First-principles data

Q: What does diffusion Monte Carlo on cohesion (with LDA's fixed nodes, against r2SCAN) give for tetragonal LiAl₅S₈ [P4̄2m, #111]?
A: The change in cohesive energy on going from DFT to diffusion QMC is 0.05 eV/atom.

Q: What does r²SCAN give for Ba5La3S8 [R-3m]?
A: The net spin moment is 0.00 Bohr magnetons per atom.

Q: What does r²SCAN give for sulfohalite (Na₆(SO₄)₂ClF)?
A: The net spin moment is 0.00 Bohr magnetons per atom.

Task: estimate the r2SCAN+rVV10 result for CdTe.
Answer: formation energy -0.52 eV/atom
Measurements on it find a formation enthalpy of -23 kcal/mol.

Q: What does r2SCAN+U+rVV10 give for trigonal MgMn₂I₆ [P3̄1m, #162]?
A: The computed minimum direct band gap is 3.28 eV.

Q: What does r2SCAN+rVV10 give for orthorhombic Cd₄Te₃Se [Pmn2₁, #31]?
A: The rigidity modulus is 13 GPa and the Young's modulus is 36.4 GPa.

Q: What does HSE give for Cs2MnSn3O8 [R3m]?
A: The computed minimum direct band gap is 2.16 eV, the D_calc is 5.24 g cm⁻³ and the energy relative to the most stable decomposition products is -9 meV per atom.

Task: estimate the r²SCAN result for orthorhombic Lu₆Ni₂Ga [Immm, #71].
Answer: net spin moment 0.00 Bohr magnetons per atom